| Compound | Space group | System | Method | Remark | Result |
|---|---|---|---|---|---|
| Cu2HgGeS2Te2 | Fmm2 | +0.8% biaxial strain in the (010) plane | r²SCAN | - | maximum distance from Cu to its first-shell neighbors 2.585 Å; ε$_{⊥}$ (normal to the (010) plane) -0.514 % |
| Au3Cu5 | Cmmm | - | r²SCAN | - | maximum distance from Cu to its first-shell neighbors 2.767 Å |
| epsilon1-Cu$_{3}$Ge | - | -1.5% uniaxial strain along [001] | r²SCAN | - | maximum distance from Cu to its first-shell neighbors 2.654 Å; average lateral strain 0.573 % |
| wurtz-kesterite Cu$_{2}$ZnSiS$_{4}$ | - | +2.4% biaxial strain in the (100) plane | r²SCAN | - | maximum distance from Cu to its first-shell neighbors 2.361 Å; ε$_{⊥}$ (normal to the (100) plane) -2.139 % |
| orthorhombic BaCu$_{3}$O$_{4}$ | No. 65 | +4.5% uniaxial strain along [001] | r²SCAN | doubtful: two programs disagree under PBEsol | maximum distance from Cu to its first-shell neighbors 1.930 Å |
| monoclinic Cu$_{2}$GeS$_{3}$ | - | +1.6% uniaxial strain along [001] | r²SCAN | - | maximum distance from Cu to its first-shell neighbors 2.305 Å; average lateral strain -0.459 % |
| chalcostibite CuSbS$_{2}$ | - | at 8 GPa | r²SCAN | - | maximum distance from Cu to its first-shell neighbors 2.253 Å; ΔV/V -10.74 % |
| orthorhombic Ag$_{8}$CuNi | No. 65 | -1.5% biaxial strain in the (001) plane | r²SCAN | - | maximum distance from Cu to its first-shell neighbors 2.864 Å; ε$_{⊥}$ (normal to the (001) plane) 1.995 % |